Simulation summary

amorphous In-Ga-O with In:Ga = 2:1, In atom (bonded to 6 O; 3.97 Å from the defect) at interstitial H (charge +1; as a hydroxyl; nearest metals In at 2.6 Å, In at 2.8 Å, In at 2.8 Å, Ga at 3.3 Å and In at 3.6 Å) by HSE06 on r²SCAN geometries (remark: such values missed their lab check, which had only other elements; a learned potential made the glass) → C_Q(¹¹⁵In) -373 MHz
amorphous In-Zn-O with In:Zn = 2:1, In atom (bonded to 5 O; 2.74 Å from the defect) at interstitial H (charge +1; as a hydroxyl; nearest metals In at 2.6 Å, Zn at 2.6 Å, In at 2.7 Å, In at 2.7 Å and In at 3.0 Å) by HSE06 on r²SCAN geometries (remark: such values missed their lab check, which had only other elements; a learned potential made the glass; includes a lasting rearrangement of the glass) → C_Q(¹¹⁵In) -235 MHz
amorphous In-Zn-O with In:Zn = 5:1, In atom (bonded to 5 O; 3.10 Å from the defect) at interstitial H (charge +1; as a hydroxyl; nearest metals In at 2.6 Å, In at 2.7 Å, In at 2.7 Å, In at 2.8 Å and In at 2.8 Å) by r2SCAN meta-GGA (remark: such values missed their lab check, which had only other elements; a learned potential made the glass) → C_Q(¹¹⁵In) 218 MHz, electric-field-gradient (EFG) asymmetry η 0.68